Simulation summary

Within r2SCAN with HSE06 band edges, a native Ti interstitial (Ti_i) in brookite (titanium dioxide) (remark: further charges may be stable) is found to have a (+4/+3) transition level above the valence band of 3.19 eV, a (+4/+3) transition level below the conduction band of 0.68 eV, a (+3/+2) triple donor level above the valence band of 3.29 eV and a (+3/+2) triple donor level below the conduction band of 0.58 eV.